Simulation summary

BaBi2Se4 (R-3m)
functional: vdW-DF3-opt1
volume per atom: 30.1 Å^3/atom

Au2CuPd2Sn (R3m)
functional: SOGGA
density of electronic states g(E) within roughly 0.2 eV on either side of the Fermi level: 0.383 states/eV per atom